[r2SCAN+rVV10] Pnma Fe3C(010) on R-3c Al2O3(01-12) (remark: this method failed a lab check: work of separation): ideal work of separation = 2.12 J m-2
[r2SCAN meta-GGA] amorphous Hf0.9Lu0.1O1.95 on Si (remark: a learned potential made the glass; this method failed its lab check): density of the dielectric = 9.032 g/cm^3, ε_inf (insulator) = 4.056
[r2SCAN+rVV10] BaNb4O6(100) deposited on RbTmO2(0001) (remark: this method failed a lab check: work of separation): ideal work of separation = 0.25 J m-2
[r2SCAN+rVV10 with HSE06 band edges] ZnSe(110) deposited on ZnGeAs2(110) (remark: not checked against measurements): valence band offset ΔE_v (positive if lower in ZnGeAs2) = -1.02 eV, conduction band offset ΔE_c (positive if lower in ZnGeAs2) = 0.30 eV
[HSE06 + spin-orbit coupling] In0.4375Al0.0625Ga0.5As/In0.4375Al0.5625As on InP(110): conduction band offset ΔE_c (positive if lower in In0.4375Al0.0625Ga0.5As) = 0.498 eV, valence band offset ΔE_v (positive if lower in In0.4375Al0.5625As) = 0.275 eV, calculated E_g(In0.4375Al0.0625Ga0.5As) = 0.724 eV, calculated E_g(In0.4375Al0.5625As) = 1.497 eV
[r2SCAN+rVV10] LiPb(11-20) deposited on ErNiSb(110): minimum atom–atom distance between film and substrate = 2.73 angstrom, interface dipole (ID) = 0.15 eV
[a dielectric-dependent hybrid + spin-orbit coupling] β-In0.5Al1.5O3/β-Ga2O3 heterojunction (substrate: β-Ga2O3(001)): conduction band offset ΔE_c (positive if lower in β-In0.5Al1.5O3) = -0.813 eV, calculated E_g(β-In0.5Al1.5O3) = 6.107 eV, calculated E_g(β-Ga2O3) = 5.041 eV
[r2SCAN+rVV10] Pt(111) on Ga2O3(010) (β-gallia structure): vertical distance across the interface = 2.06 angstrom
[r2SCAN with HSE06's opening] amorphous SiO2/largely crystalline HfO2 with an oxide layer of 75% Al and 25% Ti (remark: a learned potential made the glass): calculated slab bandgap = 4.526 eV
[r2SCAN+rVV10] BaH2(100) deposited on ZnSb(100): ideal work of separation = 1.04 J m-2, minimum atom–atom distance between film and substrate = 1.71 angstrom, interface dipole (ID) = -1.01 eV
[r2SCAN+rVV10] Tl(10-10) deposited on Si3Ge(210) [diamond structure (310)]: minimum atom–atom distance between film and substrate = 2.78 angstrom, interface dipole (ID) = -1.24 eV
[HSE06 hybrid DFT] substitutional Sb on the Si site at the WSi2(110)/Si(111) interface, 1.95×10¹⁴ cm⁻² (remark: a nearly equal site gives another shift; an idealized interface; the same calculation in r2SCAN failed its lab check): ΔSBH for electrons (doped − undoped) = -0.38 eV
[r2SCAN with hybrid band edges] amorphous Zr0.7Ti0.3O1.22N0.52/WSe2 monolayer (remark: a learned potential made the glass; this method failed its lab check): electron injection barrier = 0.474 eV, hole injection barrier = 1.478 eV
[r2SCAN meta-GGA] CaAg on top of 6H-SiC(0001): γ_int = 1.54 J m-2
[r2SCAN+rVV10] BaMg2Bi2(0001) deposited on Mg2V2O7(001): ideal work of separation = 0.77 J m-2, minimum atom–atom distance between film and substrate = 2.00 angstrom, interface dipole (ID) = -0.40 eV
[r2SCAN meta-GGA] AgMn on an amorphous HfO2 substrate (remark: a learned potential made the glass): vacuum work function of the electrode cleaved from the insulator = 3.992 eV, W_sep (unrelaxed) = 0.584 J m-2
[r2SCAN+rVV10 with HSE06 band edges] BeS(110) deposited on In2Se3(10-10): valence band offset ΔE_v (positive if lower in In2Se3) = -0.74 eV, conduction band offset ΔE_c (positive if lower in In2Se3) = 1.48 eV
[r2SCAN meta-GGA] Sc3Os on an amorphous ZrO2 substrate (remark: a learned potential made the glass; this method failed a lab check: effective work function on HfO₂): effective gate work function φ_m,eff = 3.562 eV
[r2SCAN with HSE06 band edges] ErSi on top of diamond(001) (remark: this method failed its lab check; 4f levels left out): electron barrier height = 4.44 eV, hole barrier height = 0.85 eV
[r2SCAN+rVV10 with HSE06 band edges] WC(10-10) contact to Cu2S(101) (remark: this method failed a lab check: a barrier's change between two metals on one substrate): electron barrier height = 0.52 eV, hole barrier height = 0.80 eV
[r2SCAN meta-GGA] VN on top of c-BN(110): γ_int = 3.03 J m-2
[a dielectric-dependent hybrid + spin-orbit coupling] β-Al1.5In0.25Ga0.25O3/β-Al0.75In0.5Ga0.75O3 heterojunction (substrate: β-Al1.5In0.5O3(001)): conduction band offset ΔE_c (positive if lower in β-Al1.5In0.25Ga0.25O3) = -0.811 eV, calculated E_g(β-Al1.5In0.25Ga0.25O3) = 6.207 eV, calculated E_g(β-Al0.75In0.5Ga0.75O3) = 4.994 eV
[r2SCAN with HSE06 band edges] Rh2Ge on N-terminated diamond(001) (remark: this method failed its lab check): electron barrier height = 3.19 eV, hole barrier height = 2.10 eV
[r2SCAN+rVV10 with HSE06 band edges] C2/c CaGa4O7(20-1) on R-3c MgCO3(10-14): valence band offset ΔE_v (positive if lower in MgCO3) = 0.96 eV, conduction band offset ΔE_c (positive if lower in MgCO3) = -1.71 eV
[r2SCAN with HSE06 band edges] crystalline PtRh on an amorphous ZrO2 substrate, with 7 interfacial O atoms per nm² (remark: a learned potential made the glass; doubtful): hole barrier height = 1.612 eV
[r2SCAN+rVV10 with HSE06 band edges] monolayer WSSe stacked on monolayer PbI2 (remark: this method failed a lab check: barrier for holes): valence band offset ΔE_v (positive if lower in WSSe) = -1.573 eV
[r2SCAN+rVV10 with HSE06 band edges] I-42d CdSiAs2(110) on I-42d ZnSnP2(110) (remark: not checked against measurements): valence band offset ΔE_v (positive if lower in ZnSnP2) = 0.20 eV, conduction band offset ΔE_c (positive if lower in ZnSnP2) = -0.06 eV
[r2SCAN+rVV10] Pt3Sn(111)/tugarinovite-type WO2(100) (remark: this method failed its lab check): ideal work of separation = 1.96 J m-2, min(W_sep, 2γ_metal) = 1.96 J m-2, contact angle = 81 degrees
[r2SCAN with HSE06 band edges] Pd3Co on an amorphous SiO2 substrate (remark: a learned potential made the glass; doubtful): hole barrier height = 4.599 eV
[r2SCAN+rVV10 with HSE06 band edges] La2Zr2O7(110) deposited on CuAlSe2(110): valence band offset ΔE_v (positive if lower in CuAlSe2) = -2.23 eV, conduction band offset ΔE_c (positive if lower in CuAlSe2) = 1.01 eV
[r2SCAN+rVV10 with HSE06 band edges] ZnSnP2(110) deposited on AlAs(110) (remark: not checked against measurements): valence band offset ΔE_v (positive if lower in AlAs) = 0.21 eV, conduction band offset ΔE_c (positive if lower in AlAs) = -0.05 eV
[r2SCAN+rVV10 with HSE06 band edges] monolayer WSe2 on Zr(0001) (remark: this method failed a lab check: a barrier's change between two contacts, against spectra): electron barrier height = 0.594 eV, hole barrier height = 1.155 eV